DFT results

formula, system, functional, remark, result
ferroelectric orthorhombic HfO2, "Sr-H pair (Sr_Hf–H_i), charge 0, spin 1/2, about C1 symmetry, nucleus: Hf with 7 O at 2.01 to 2.27 Å, 3.99 Å from the atom with the most spin", DD-PBE0 on HSE06 geometries, this charge is never the stable one; the electron may be partly the host's own; the isotropic part lacks core polarization, ¹⁷⁷Hf isotropic hyperfine parameter a_iso 19.8 MHz; axial part (A∥ − A_iso)/2 of the ¹⁷⁷Hf hyperfine tensor 4.90 MHz
Sn–O bond cleavage in Sn(OH)3-OSn(OH)3 (a cluster model of SnO2) by aqueous NH2OH attacking through its O atom, "microsolvated by 3 extra waters, 1 mol/L etchant, metal binds the entering ligand first", ωB97M-V/SMD//B3LYP-D4, "this method missed its lab check; the metal has fewer neighbors than in many solids, so may react far more easily than its film; the metal may hold too few waters; ωB97M-V's barriers on metals are below measured ones; forms with a further bridge, which can be much lower, were left out", gas-phase electronic energy component of the Gibbs free energy of activation at 25 °C 40.5 kJ/mol; implicit solvation contribution to the free energy barrier at 25 °C 9.1 kJ/mol; ΔZPE term of the free-energy barrier ΔG‡ at 25 °C -6.1 kJ/mol; thermal contribution to the activation enthalpy (excluding zero-point energy) at 25 °C 0.2 kJ/mol; activation entropy term −TΔS‡ at 25 °C -1.9 kJ/mol
gas-phase reaction AlMeCl2(AsH3) → AlMeCl2 + AsH3, -, a collision-limit estimate on ωB97M-V//PBE0-D3(BJ), not checked against measurements; at the collision or kT/h limit, log10 of an upper bound on the high-pressure rate constant in s⁻¹ at 300 °C 13.1
AlH(acac) adsorbed on Al/Cu-terminated η2-CuAl(001) (axes b < c < a), acac: acetylacetonate, rev-vdW-DF2, -, "shortest Al-Cu distance (adsorbate Al, surface Cu) 2.40 angstrom; shortest aluminum-aluminum bond from adsorbate to surface 2.86 angstrom; shortest C-Al distance (adsorbate C, surface Al) 2.11 angstrom; shortest O-Al distance (adsorbate O, surface Al) 1.88 angstrom; maximum C-C bond length within the adsorbate 1.52 angstrom; maximum Al–O bond distance in the adsorbate 1.88 angstrom"